Formula & Theory & Remark & Shortest distance to an Ru atom at the transition state of the lowest-barrier hop [Å] & Elevation above the unadsorbed surface's outermost atom at the activated state of the easiest hop [Å] & q$_{Bader}$ at the saddle point of the easiest hop [e] & Magnitude of the adatom's Hirshfeld magnetic moment (spin only) at the easiest hop's transition state [Bohr magnetons] \\
\hline
Au monomer on Ru(0001) & r2SCAN+rVV10 & the program warned about an electronic state & 2.61 & 2.20 & -0.27 & 0.00 \\